DFT results

the wet-etch step in which HBr in water breaks the In-P bond of the InP cluster model In(OH)2(H2O)-PH2 (extra explicit H2O: 3, etchant: 1 mol/L, preassociated, pathway: metal binds incoming ligand first) was studied in r2SCAN-D4/SMD//B3LYP-D4 (remark: this method missed its lab check; the change with temperature is unreliable; a lower path may exist; the metal has fewer neighbors than in many solids, so may react far more easily than its film; the metal may hold too few waters; ωB97M-V's barriers on metals are below measured ones), where its log10 k (Eyring, per bond, k in s⁻¹, 80 °C, 1 M preassociated etchant) equals -4.4.
the reaction AlH(CH3)2* → AlH(CH3)* + CH3* on Al-terminated θ-CuAl2(001) precovered with 6.8 CH3 per nm² (1.46 nm² cell) was studied in harmonic transition-state theory on r2SCAN+rVV10//rev-vdW-DF2 (remark: the same calculation in rev-vdW-DF2 missed its lab check on clean surfaces' barriers; the surface itself rearranges; the layer rearranges into a higher form than its reference, and a lower one may exist; the saddle has no imaginary mode on a rigid slab), where its log10 of the forward rate constant in s⁻¹ at 200 °C equals 7.9, its log10 of the forward rate constant in s⁻¹ at 300 °C equals 8.7, its log10 of the forward rate constant in s⁻¹ at 400 °C equals 9.3 and its log10 of the backward rate constant in site⁻¹ s⁻¹ at 300 °C and unit coverages equals 11.1.
thermal ALD of IrSi on Si-terminated IrSi(011) (axes b < a < c) from Ir(C2H4)2Cp, then Si2H6 (doses: 10 Pa for 2 s then 100 Pa for 10 s, with 5 s purges) was studied in a mean-field microkinetic model on RPBE//rev-vdW-DF2 (worse than guessing on published processes) (remark: this model missed its lab check; growth from the precursor alone may be false; the model has no sink for the precursor's carbon, so any that stays limits growth; no growth of IrSi; that may be false, as this functional puts deposition too far uphill), where its net Ir gain per ALD cycle at a substrate temperature of 100 °C equals 0.00 atoms/nm², its net Si gain per ALD cycle at a substrate temperature of 100 °C equals 0.00 atoms/nm², its net Ir gain per ALD cycle at a substrate temperature of 200 °C equals 0.00 atoms/nm², its net Si gain per ALD cycle at a substrate temperature of 200 °C equals 0.00 atoms/nm², its net Ir gain per ALD cycle at a substrate temperature of 300 °C equals 0.00 atoms/nm² and its net Si gain per ALD cycle at a substrate temperature of 300 °C equals 0.00 atoms/nm².
the reaction CH3CH2CH2* → CH3CHCH2* + H* on Si-terminated MnP-type RhSi(011) (axes b < a < c) was studied in harmonic transition-state theory on optB88-vdW//rev-vdW-DF2 (remark: the same calculation in rev-vdW-DF2 missed its lab check on barriers), where its log10 of the forward rate constant in s⁻¹ at 200 °C equals 1.3, its log10 of the forward rate constant in s⁻¹ at 300 °C equals 3.4, its log10 of the forward rate constant in s⁻¹ at 400 °C equals 4.9 and its log10 of the backward rate constant in site⁻¹ s⁻¹ at 300 °C and unit coverages equals 8.0.
Within r2SCAN+rVV10, pyridine adsorbed on hydroxylated β-Ga2O3(010), with 5.8 terminal OH and 5.8 bridging OH per nm² (coverage 0.73 per nm², intact) (remark: not checked against measurements) is found to have an adsorption energy, negative when adsorption is favourable of -1.39 eV.
TiCl* + H* → Ti* + HCl* over the N/Ti-terminated TiN (100) surface was studied in harmonic transition-state theory on optB88-vdW//rev-vdW-DF2 (remark: the same calculation in rev-vdW-DF2 missed its lab check on barriers; the saddle is only one stage's, and another may be higher; freeing the products takes more than this barrier; DFT didn't follow the whole path; a reactant or product has no intact minimum), where its log10 k_fwd (s⁻¹ per site, unit coverages) at 200 °C equals -9.0, its log10 k_fwd (s⁻¹ per site, unit coverages) at 300 °C equals -4.9 and its log10 k_fwd (s⁻¹ per site, unit coverages) at 400 °C equals -2.1.
the reaction cyclo[C(CH2CH3)CH2CH2CH2CH2CH2]* → cyclo[C(CH2CH3)CH2CH2CH2CH2CH]* + H* on Ru(10-11) was studied in harmonic transition-state theory on r2SCAN+rVV10//rev-vdW-DF2 (remark: the same calculation in rev-vdW-DF2 missed its lab check on barriers), where its log10 of the forward rate constant in s⁻¹ at 200 °C equals 12.7, its log10 of the forward rate constant in s⁻¹ at 300 °C equals 12.8, its log10 of the forward rate constant in s⁻¹ at 400 °C equals 12.9 and its log10 of the backward rate constant in site⁻¹ s⁻¹ at 300 °C and unit coverages equals 4.8.
The (O(i) + O(N)) complex in β-silicon nitride (charge 0, spin 1/2, on the N site with 3 Si at a mean 1.73 Å, about Cs symmetry, nucleus: O with 1 Si at 1.64 Å, part of the defect and with the most spin) was studied in r2SCAN on HSE06 geometries (remark: in a test radical the isotropic part was over 25% off the all-electron value), where its isotropic ¹⁷O hyperfine constant A_iso equals -83.8 MHz and its A_dip(¹⁷O) (A∥ = A_iso + 2A_dip) equals -101 MHz.
Within r2SCAN molecular dynamics, the recoil ejection of Si(OH) from the surface of α-cristobalite SiO2(101) with 4.9 single silanols per nm² (25.19 eV of recoil energy imparted along the outward normal to the entire Si(OH) moiety, attached via 3 Si–O bonds with its Si lying 1.59 Å beneath the topmost atom, 1.63 nm² simulation cell, 0 K, single run) is found to have a net potential-energy increase ΔEp after 5.23 fs of 2.91 eV, a net potential-energy increase ΔEp after 10.66 fs of 7.66 eV, a net potential-energy increase ΔEp after 17.54 fs of 12.04 eV, a net potential-energy increase ΔEp after 25.41 fs of 14.79 eV, a net potential-energy increase ΔEp after 34.8 fs of 16.83 eV and a net potential-energy increase ΔEp after 45.87 fs of 17.91 eV.
one Pt atom on defect-free freestanding single-layer 1H-MoTe2 (at its adsorption site) was studied in r2SCAN+rVV10 (remark: this method missed its lab check), where its atom-to-midplane distance of the sheet equals 2.84 Å.
The reaction Si3H8(g) → Si3H7* + H* (dissociative adsorption) at the two atoms of one dimer (bare Si and bare Si) on clean Si(001)-2×1 (2.36 nm² cell) was studied in RPBE//r2SCAN+rVV10 (remark: r2SCAN+rVV10 missed its lab check on barriers; a lower path may exist), where its activation barrier relative to the adsorbed state equals 0.17 eV, its ETS − E(separated reactants) equals 0.36 eV, its backward reaction barrier equals 2.02 eV and its energetic span δE, max(Ej − Ei) with state j after state i equals 0.36 eV.
Within r2SCAN+rVV10, polar orthorhombic ZrO2 whose cation sites are 3.12% Gd and 3.12% Sc, with 1.56% of the O sites vacant to compensate (zero stress, single Zr30GdScO63 SQS, single domain, axis 1 ∥ long axis, axis 3 ∥ P (fluorite reference)) (remark: not checked against measurements) is found to have an e33 piezoelectric coefficient of -1.49 C/m2, an e31 piezoelectric coefficient of -1.36 C/m2, an e32 piezoelectric coefficient of -1.67 C/m2, an e15 piezoelectric coefficient of -0.20 C/m2 and an e24 piezoelectric coefficient of 0.74 C/m2.
An O atom (neighbours Ga at 1.80 Å (which has 4 O), Zn at 1.92 Å (4 O), In at 2.16 Å (5 O); 3.18 Å from the defect) at an O vacancy holding one H (charge +1; as H on metal; the missing O was bonded to 2 In, 1 Ga and 1 Zn; nearest metals Ga at 1.8 Å, Zn at 2.0 Å, In at 2.5 Å, In at 3.1 Å and In at 3.7 Å) in underdense amorphous InGaZnO4 of density 5.24 g/cm³ was studied in LAK on r2SCAN geometries (remark: such values missed their lab check; a learned potential made the glass), where its C_Q (e²qQ/h) of ¹⁷O equals -2.54 MHz and its η (EFG) equals 0.68.
Within scalar-relativistic CCSD(T), a pair of neutral K and Bi atoms in vacuum (collision: head-on, energy: CM frame, electronic state: lowest found) (remark: not checked against measurements; lacks spin-orbit coupling, which matters here) is found to have a minimum interatomic separation R_min in a collision at 1 eV of 2.468 Å, a minimum interatomic separation R_min in a collision at 3 eV of 2.203 Å, a minimum interatomic separation R_min in a collision at 10 eV of 1.836 Å, a minimum interatomic separation R_min in a collision at 30 eV of 1.521 Å and a minimum interatomic separation R_min in a collision at 100 eV of 1.187 Å.
Within DFT-r2SCAN, an In atom (bonded to 6 O; 3.36 Å from the defect) at an O vacancy holding one H (charge +1; as H on metal; the missing O was bonded to 1 In and 2 Ga; nearest metals Ga at 2.1 Å, In at 2.3 Å, Ga at 2.7 Å, Ga at 3.3 Å and In at 3.5 Å) in amorphous In-Ga-O with In:Ga = 3:1 (remark: such values missed their lab check, which had only other elements; a learned potential made the glass) is found to have a C_Q (e²qQ/h) of ¹¹⁵In of 181 MHz and a η (EFG) of 0.55.
Within HSE06 ΔSCF on r2SCAN geometries, a Ga atom (with a share of the trapped electrons; neighbours O at 1.91, 1.94, 2.10 and 2.25 Å; nearest metal Ga at 2.96 Å; 1.5 Å from the defect) at an O vacancy (charge 0; the missing O was bonded to 3 Ga; nearest metals Ga at 1.5 Å, Ga at 1.7 Å, Ga at 2.3 Å, Ga at 3.1 Å and Zn at 3.1 Å) in amorphous In-Ga-Zn-O (In:Ga:Zn = 1:4:1) (remark: not checked against measurements; a learned potential made the glass) is found to have a core-electron binding energy shift ΔCEBE of Ga 2p from the Ga mean in the defect-free film of -0.49 eV.
An F atom (bonded to Hf; one of 2 alike) of intact adsorbed HfF4 on O(2×1)/Mo(110) with threefold-hollow adsorption at θ_O = 0.5 (adsorbate coverage of 0.89 per nm²) was studied in PBEsol ΔSCF on r2SCAN+rVV10 geometries (remark: not checked against measurements), where its F 1s binding energy plus the adsorbate-free surface's work function minus the 1s binding energy of F bonded to Hf in gaseous HfF4 equals -2.58 eV.
Within r2SCAN+rVV10, a substrate-free ZrO2 film with a thickness of 5 cation layers, cut parallel to the (111) plane of the polar Pca21 crystal (biaxially strained by +3%, positive and negative faces capped with OH⁻ and H⁺ respectively, 1 of each per 49 Å² cell, polar axis [001]) (remark: not checked against measurements) is found to have an average M–O_2c bond length on the negative polar face of 2.06 Å, a mean net atomic charge from Bader analysis for oxygen bonded to 2 cations on the face at the negative end of the polarisation of -1.31 e, an average M–O_3c bond length on the negative polar face of 2.19 Å, a mean net atomic charge from Bader analysis for oxygen bonded to 3 cations on the face at the negative end of the polarisation of -1.34 e, an average M–O_4c bond length on the negative polar face of 2.22 Å and a mean net atomic charge from Bader analysis for oxygen bonded to 4 cations on the face at the negative end of the polarisation of -1.34 e.
layered hexagonal (held flat) AlN with Lu on 16.7% of the cation sites (clamped to the wurtzite phase's (0001) plane at -3% biaxial strain, one quasi-random Al40Lu8N48 cell) was studied in DFT-r2SCAN (remark: not checked against measurements), where its total energy relative to the wurtzite-structure film equals 612.5 meV per formula unit.
dissociation of adsorbed CH3CHC into CH2CHC* and H* on Si-terminated NiSi2(111) was studied in harmonic transition-state theory on RPBE//rev-vdW-DF2, where its log10 of the forward rate constant in s⁻¹ at 200 °C equals 3.2, its log10 of the forward rate constant in s⁻¹ at 300 °C equals 5.0, its log10 of the forward rate constant in s⁻¹ at 400 °C equals 6.2 and its log10 of the backward rate constant in site⁻¹ s⁻¹ at 300 °C and unit coverages equals 5.2.
the gas-phase dissociative electron attachment e⁻ + CBrI → CBr + I⁻ was studied in r2SCAN-D4//ωB97X-D3(BJ) (remark: not checked against measurements), where its reaction threshold energy from thermochemistry at 0 K equals -0.91 eV.
an isolated neutral Cd–Cd atom pair (lowest electronic state found, classical scattering by the repulsive part of the potential, Cd striking Cd at rest, by laboratory energy) was studied in scalar-relativistic r2SCAN (remark: not checked against measurements), where its elastic stopping cross section at 200 eV equals 545 eV Å², its elastic stopping cross section at 600 eV equals 1050 eV Å², its elastic stopping cross section at 2000 eV equals 1940 eV Å² and its elastic stopping cross section at 6000 eV equals 3200 eV Å².
Within r2SCAN+rVV10, the reaction C5H7O2* + H2O → Hacac + OH* at a full inhibitor layer of acetylacetone (enol) (bound by Hacac + OH* → C5H7O2* + H2O; 3.1 per nm²) on amorphous Ta2O5 with 4.7 OH per nm² (1.27 nm² cell) (remark: this method missed its lab check on layers' densities and losses; one patch of a glass that a learned potential made; the slab has a lower form; the top comes before the co-reactant splits) is found to have an activation energy from the adsorbed state of 0.46 eV and an energy of the transition state with respect to the separated reactants of -0.11 eV.
gaseous OsOF4 (name: tetrafluorooxoosmium) was studied in ωB97M-V//ωB97X-D3(BJ), where its Os 5d character of the excess-electron orbital in the relaxed anion equals 55 %, its O 2p character of the excess-electron orbital in the relaxed anion equals 28 %, its F 2p character of the excess-electron orbital in the relaxed anion equals 14 % and its √⟨r²⟩ of the excess-electron orbital at the anion's equilibrium structure equals 1.4 Å.
Within DFT-r2SCAN, an O atom (bonded to 2 In and 1 Ga; 3.27 Å from the defect) at an O vacancy (charge 0; the missing O was bonded to 3 In and 1 Ga; nearest metals In at 1.7 Å, Ga at 1.7 Å, In at 2.6 Å, In at 2.8 Å and In at 3.5 Å) in amorphous In-Ga-Zn oxide (In:Ga:Zn = 3:1:1) (remark: not checked against measurements; a learned potential made the glass; with the core hole its sign may differ) is found to have an initial-state O 1s core-level shift (CLS) from the mean O binding energy in the defect-free film of 0.12 eV and a change in the atom's initial-state O 1s binding energy on introducing the defect of 0.18 eV.
The reaction Si2H6(g) → SiH3* + SiH3* (dissociative adsorption; the two halves go to the two atoms of one dimer) at whichever two nearby dimer atoms give the lowest path (bare Ge and bare Ge) on bare Ge(001)-2×1 surface (2.56 nm² surface cell) was studied in HSE06-D3(BJ)//r2SCAN+rVV10 (remark: r2SCAN+rVV10 missed its lab check on barriers; a lower path may exist), where its activation barrier relative to the adsorbed state equals 1.05 eV, its ETS − E(separated reactants) equals 0.30 eV, its backward reaction barrier equals 2.42 eV and its energetic span δE, max(Ej − Ei) with state j after state i equals 1.05 eV.
polar orthorhombic (Pca21) Hf0.5Zr0.5O2 with Te on 12.5% of the cation sites (stress-free, one quasi-random Hf14Zr14Te4O64 cell, uniform polarization reversal with the polar and spacer layers swapping roles) was studied in DFT (LDA) (remark: not checked against measurements), where its energy of the switched state referenced to the as-built state, dopants staying on the same sites equals 6.5 meV per formula unit and its Ps along c (ΔP/2) equals 47.4 μC cm⁻².
Within rev-vdW-DF2, substitutional Nb at the Ni site 0.3 Å below the Ni/Si-terminated NiSi(111) surface (cell edges b₀ < a₀ < c₀, Nb sits off the site in the optimized structure) is found to have a height of Nb relative to the top atomic plane of the clean surface of -0.48 Å, a Nb off-centering distance of 1.31 Å, a Nb–Si nearest-neighbour distance of 2.46 Å, a Nb–Ni nearest-neighbour distance of 2.81 Å, a Bader effective charge of Nb of 0.84 e and a maximal displacement magnitude among host atoms of 1.03 Å.
Within PBE0-D3(BJ)//ωB97X-D3(BJ), the gas-phase dissociative ionization e⁻ + Au(PF3) → Au⁺ + PF3 + 2 e⁻ (remark: not checked against measurements) is found to have a reaction threshold energy from thermochemistry at 0 K of 10.09 eV.
Within DFT-r2SCAN, wz-Al0.75Sc0.25N with a cation-site B concentration of 2.08% (zero stress, single Al35Sc12BN48 SQS, monodomain state) (remark: not checked against measurements) is found to have a stiffness tensor element c11 of 332 GPa, a stiffness tensor element c12 of 148 GPa, a stiffness tensor element c13 of 128 GPa, a stiffness tensor element c33 of 250 GPa and a stiffness tensor element c44 of 107 GPa.
a pair of neutral Cu and Rh atoms in vacuum (CM-frame energies, classical scattering off the repulsive wall of the lowest electronic state found) was studied in scalar-relativistic ωB97M-V (remark: not checked against measurements), where its σMT(E = 100 eV) equals 3.97 Å², its σMT(E = 300 eV) equals 2.53 Å², its σMT(E = 1000 eV) equals 1.41 Å² and its σMT(E = 3000 eV) equals 0.773 Å².
a silicon dangling bond back-bonded to three silicon atoms near the interface of Al2O3 with Si(001) (0.9 Å into the Si from interface 1, the upper (001) face of Si against Al2O3, total charge 0, reaction: Si-H + HF → Si-F + H2) was studied in HISS + transition-state theory with a kT/h prefactor (remark: one path at one site in one model; the bonds that change differ from those named; not checked against measurements), where its base-10 logarithm of the zero-point-corrected forward rate in s⁻¹ at 125 °C equals -11.5, its base-10 logarithm of the zero-point-corrected forward rate in s⁻¹ at 400 °C equals -1.3, its zero-point-corrected log10 of the reverse reaction rate in s⁻¹ at 125 °C equals -12.7 and its zero-point-corrected log10 of the reverse reaction rate in s⁻¹ at 400 °C equals -2.0.